DFT-PBEsol gives the band of the Ge-H stretch of GeH bonded to Ge and two Si (one mode per cell) at the reacting site after the step GeH4(g) → GeH3* + H* (at two bonded surface atoms (bare Ge and bare Ge)) on otherwise H-terminated Si(110) (A_cell = 1.3 nm²) (remark: not checked against measurements; the product may have lower forms; rough, from few k-points) an infrared intensity (per cell, summed over both in-plane directions) of 120 km/mol.
DFT-PBEsol gives the band of the bend of OH bonded to two Hf (the 2nd highest in wavenumber of 3 such; one mode per cell) at the reacting site after the step N-H* + HfCl4 → N-HfCl3* + HCl on monoclinic HfO2(001) surface after amination, with 3.8 bridging NH2 per nm² and 3.8 bridging OH per nm² (A_cell = 1.1 nm²) (remark: not checked against measurements; the product may have lower forms; rough, from few k-points) an infrared intensity (per cell, summed over both in-plane directions) of 140 km/mol.
DFT-PBEsol predicts that the band of the rock of CH3 bonded to C (mixed with the rock of CH2 bonded to C and N; the highest in wavenumber of 3 such; one mode per cell) at the reacting site after the step O-H* + SiMe3(NEt2) → O-SiMe2(NEt2)* + CH4 on hydroxylated α-cristobalite SiO2(101) (single silanols, 4.9 OH/nm²) (A_cell = 1.6 nm²) (remark: not checked against measurements; the product may have lower forms; rough, from few k-points) has an infrared intensity (per cell, summed over both in-plane directions) of 50 km/mol.